## clean Mo(110) vs. amorphous SiO2 with 4.1 OH/nm², initial uptake of MoCl5 after the inhibitor 3-hexyne (100 Pa; a full layer wherever it stays), precursor supplied at 10 Pa
transition-state theory on rev-vdW-DF2//r²SCAN+rVV10 (no better than guessing on published processes) results
remark: this method missed its lab check on sticking probabilities; first steps on ideal surfaces, not a film's selectivity; one patch of a glass that a learned potential made; the limits are for a further step that takes 1 s or no time; the slab has a lower form; this approach missed its lab check on selectivity; uptake on Mo(110) is rough; uptake on SiO2 may be too low
lower bound on log10(r_uptake on Mo(110) / r_uptake on SiO2) at 250 °C: -1.0
lower bound on log10(r_uptake on Mo(110) / r_uptake on SiO2) at 400 °C: -3.8
lower bound on log10(r_uptake on Mo(110) / r_uptake on SiO2) at 550 °C: -5.6
upper end of the range of log10(rate on Mo(110) / rate on SiO2) for uptake at 250 °C: 1.8
upper end of the range of log10(rate on Mo(110) / rate on SiO2) for uptake at 400 °C: 1.7
upper end of the range of log10(rate on Mo(110) / rate on SiO2) for uptake at 550 °C: 1.4